CH3CH2I(ads) → CH3CHI(ads) + H(ads) on Rh(111) at a CH2CHCH2 precoverage of 3.0 nm⁻², 1.01 nm² surface supercell by RPBE//rev-vdW-DF2 (remark: the barrier may be too high, as the path starts above the reactants' lowest state; the reactant is unbound in this method, so this means little) -> activation barrier from the adsorbed reactant 1.45 eV
Mo(CH2CHCHCH2)3* → Mo(CH2CHCHCH2)2(CH2CHCHCH)* + H* on Mo(110) by optB88-vdW//rev-vdW-DF2 (remark: the same calculation in rev-vdW-DF2 missed its lab check) -> activation barrier from the adsorbed reactant 0.23 eV, energy of the transition state relative to the gas-phase reactant -5.86 eV
the reaction cyclo[CH2CH2CH2CH2CH2]* → cyclo[CH2CH2CH2CH2CH]* + H* on Al/Cu-terminated θ-CuAl2(101) by RPBE//rev-vdW-DF2 (remark: the reactant is unbound in this method, so this means little) -> activation barrier from the adsorbed reactant 1.69 eV
H2O* → OH* + H* on Cp-precovered Ru(0001) (1.9 Cp/nm²), 1.59 nm² surface supercell by optB88-vdW//rev-vdW-DF2 (remark: the same calculation in rev-vdW-DF2 missed its lab check on clean surfaces' barriers) -> activation barrier from the adsorbed reactant 0.66 eV, reverse activation barrier from the separately adsorbed products 1.18 eV
elementary step CH3CH2OH(ad) → CH3CH2O(ad) + H(ad) on acac-modified Ir(111) (ligand density 3.1 nm⁻²), 1.61 nm² cell, acac: acetylacetonate by rev-vdW-DF2 (remark: this method missed its lab check on clean surfaces' barriers; the layer has a lower arrangement that the search missed; the layer rearranges into a lower form than its reference; the search may have missed a lower arrangement of the layer) -> activation barrier from the adsorbed reactant 0.72 eV
CH2CH(CH2)O* → CH2CHCH2* + O* on Pt(111) by rev-vdW-DF2 (remark: this method missed its lab check) -> activation barrier from the adsorbed reactant 1.12 eV
AlF2I(a) → AlF2(a) + I(a) on the Al-terminated (100) face of NiAl by optB88-vdW//rev-vdW-DF2 (remark: the same calculation in rev-vdW-DF2 missed its lab check) -> activation barrier from the adsorbed reactant 0.16 eV, energy of the transition state relative to the gas-phase reactant -2.81 eV
OH_ads → H_ads + O_ads on RuAl(110), Al/Ru-terminated by optB88-vdW//rev-vdW-DF2 (remark: the same calculation in rev-vdW-DF2 missed its lab check) -> activation barrier from the adsorbed reactant 0.81 eV
dissociation of adsorbed MoO(OH)Br2 into adsorbed MoO2Br2 and H on Mo/Si-terminated tetragonal MoSi2(110) by rev-vdW-DF2 (remark: this method missed its lab check) -> activation barrier from the adsorbed reactant 0.84 eV
reaction AlH(EtCp)* → AlH* + (EtCp)* on Al-terminated Ni2Al3(10-11) by rev-vdW-DF2 (remark: this method missed its lab check) -> activation barrier from the adsorbed reactant 0.36 eV